Calculated properties

Calculations on Ti8Ru3Pd [P4/mmm, No. 123] with r²SCAN yield a lattice parameter a of 3.077 angstrom and a cell parameter along the c axis of 19.44 angstrom.
Calculations on Ti4Co3Pd [C2/m] with EAM (force field) yield a volume of 14.9 Å³ per atom.
With r2SCAN+SOC, we obtain for neutral v(Bi) in Ti6InBi [Pm-3, No. 200] (32-atom cell) a density of electronic states g(E) within roughly 0.4 eV on either side of the Fermi level of 1.479 states/eV per atom.
Calculations on a two-dimensional structure of YInSe3 [P3m1, No. 156] (1 layer) with r2SCAN+D3(BJ) (remark: doubtful) yield an electron affinity χ of 6.32 eV.
Calculations on a K2HOBr(010) slab [P2_1/m, No. 11] (6.3 Å film) with r2SCAN+D3(BJ)-ATM yield a theoretical VBM–CBM gap of 3.71 eV.
Calculations on CaCuBi [F-43m, No. 216] with optB88-vdW (remark: doubtful: it includes the strain energy of another functional's geometry) yield an E_f of -0.52 eV atom⁻¹.
Calculations on neutral v(Cl) in TlCdSbCl6 [P312, No. 149] (27-atom cell) with HSE yield a theoretical energy gap between occupied and unoccupied states of 1.899 eV, a total magnetization of the cell of 1 μ_B and a largest on-site spin moment of 0.581 μ_B.
With GGA-PBEsol, we obtain for Ag5Cu3 [Cm] a density of electronic states g(E) within roughly 0.4 eV on either side of the Fermi level of 0.287 states/eV per atom.
With r²SCAN, we obtain for a PtSbAs(110) slab [P2_1/c, No. 14] (8.8 Å film) a vacuum work function of 4.60 eV.
Calculations on an AgCuZn2(100) slab [I-4m2, No. 119] (3.7 Å film) with HSE yield a vacuum work function of 4.12 eV.
With GGA-PBEsol, we obtain for Cs2SrSn2Se4 [C2/m, No. 12] an E_f of -1.10 eV atom⁻¹.
With MACE-MPA-0 (machine-learned potential), we obtain for CdGe2O5 [P-1, No. 2] (remark: doubtful) an E_f of -1.67 eV atom⁻¹.
Calculations on Y3MnAlPS6 [P1, No. 1] (middle pair) with GW (G₀W₀@HSE06) (remark: not the ground state) yield a theoretical maximum bandgap in the neighbourhood of the Fermi energy of 1.066 eV and a theoretical energy gap between occupied and unoccupied states of 1.066 eV.
Calculations on Pd3MnPtNi7 [Pmm2, No. 25] with r²SCAN yield a volume of 12.5 Å³ per atom.
Calculations on neutral Hg(i) in CdHgZn3Te5 [Cm, No. 8] (30-atom cell, from the pure elements) with PET-MAD-S 1.6 (machine-learned potential) yield a ΔEf of 1.67 eV.
Calculations on a tantalum arsenide(10-10) slab [P6_3/mmc, No. 194] (14.4 Å film) with r²SCAN yield a theoretical VBM–CBM gap of 0.00 eV.
With GGA-PBEsol, we obtain for a Li3UO4(100) slab [I4/mmm, No. 139] (8.9 Å film) a magnetic moment per atom of 0.12 μ_B/atom.
Calculations on a La2PtAl6Si4(10-11) slab [R-3m, No. 166] (3.6 Å film) with GGA-PBEsol yield a γ_surf of 1.26 J/m2.
Calculations on Cd2BiSbO6 [R3] with GGA-PBEsol yield an average high-frequency dielectric constant of 5.675 and a long-wavelength index of refraction (isotropic average) of 2.382.
Calculations on MgCoO3 [R-3, No. 148] with HSE (remark: doubtful: it includes the strain energy of another functional's geometry) yield an E_f of -1.68 eV atom⁻¹.
With HSE, we obtain for ZrNbVGe6 [P2, No. 3] a theoretical VBM–CBM gap of 0.00 eV.
With BEEF-vdW, we obtain for neutral Li(i) in Ga5Al2P7 [R3m, No. 160] (42-atom cell, from the pure elements) (remark: doubtful: it includes the strain energy of another functional's geometry) a ΔEf of 0.90 eV.
Calculations on Ga(Hg) (site 1 of 3) in MgCd3Hg3S7 [P1, No. 1] (1 in 6) with HSE yield a theoretical maximum bandgap in the neighbourhood of the Fermi energy of 1.437 eV and a theoretical energy gap between occupied and unoccupied states of 0.000 eV.
With HSE, we obtain for a strontium selenite(100) slab [P2_1/m, No. 11] (8.4 Å film) (remark: doubtful: it includes the strain energy of another functional's geometry) a γ_surf of 0.58 J/m2.
With HSE, we obtain for a Ti2WCu4Al(010) slab [P2_1/m, No. 11] (8.4 Å film) a vacuum work function of 3.76 eV.
With rMS-RPBEl, we obtain for In(Al) (site 1 of 2) in Ga3Al4P7 [Imm2, No. 44] (1 in 8) (remark: doubtful: it includes the strain energy of another functional's geometry) an energy of substitution of 1.01 eV.
Calculations on As(P) (site 2 of 3) in SrP2 [P2_1/c, No. 14] (1 in 24) with r²SCAN yield a lattice parameter a of 6.161 angstrom, a cell length b of 11.96 angstrom, a cell parameter along the c axis of 7.520 angstrom, an average distance from the dopant site to its 2 nearest neighbors of 2.350 angstrom and a lattice volume change on a per-atom basis of 0.434 %.
Calculations on a (010) surface slab of LaRu2B2 (about 9 Å thick, with Ce for the outermost La) with r²SCAN (remark: doubtful) yield a vacuum work function of 4.02 eV.
With GGA-PBEsol, we obtain for Ir substituting for Co in Sc4RhCo2Zn [R-3m] (25% Ir) a density of electronic states g(E) within roughly 0.4 eV on either side of the Fermi level of 0.555 states/eV per atom, a total magnetization of the cell of 0.000 μ_B and a largest on-site spin moment of 0.000 μ_B.
With r²SCAN, we obtain for an Y5AuSe4(100) slab [I4/m, No. 87] (13.6 Å film) a density of electronic states g(E) within roughly 0.2 eV on either side of the Fermi level of 0.501 states/eV per atom.
Calculations on In3Ga2Te5 [I4/mmm] with r²SCAN yield a volume of 28.4 Å³ per atom.
With r2SCAN+rVV10, we obtain for Se substituting for O (site 2 of 4) in SrBi2O4 [C2/m] (1 in 16) an energy of substitution of 2.25 eV.